ZnRh<sub>2</sub>Ca<sub>2</sub> [#71] / PBEsol (remark: without LO-TO splitting) / highest zone-center phonon 238 cm-1
PbTiSr<sub>2</sub>O<sub>6</sub> [#148] / r2SCAN (remark: without LO-TO splitting) / highest zone-center phonon 744 cm-1
Tl2LiMnH6 [P-3m1] / PBEsol (remark: without LO-TO splitting) / highest zone-center phonon 1627 cm-1
ordered Hf<sub>0.5</sub>Ti<sub>1.5</sub>P [#107] / HSE06 (remark: without LO-TO splitting) / highest zone-center phonon 419 cm-1
Bi<sub>5</sub>InCa<sub>2</sub> [#139] / vdW-DF2 (remark: without LO-TO splitting) / highest zone-center phonon 106 cm-1
SrHfO<sub>3</sub> (strontium hafnate) [#140], fixed SrTiO<sub>3</sub> cell / PBEsol (remark: without LO-TO splitting) / highest zone-center phonon 1002 cm-1
InGaMgO4 [R3m] / PBEsol (remark: without LO-TO splitting) / highest zone-center phonon 646 cm-1
Ti4CrMoPt2 [P4/mmm] / PET-OMat-S (machine-learned potential) (remark: without LO-TO splitting) / highest zone-center phonon 305 cm-1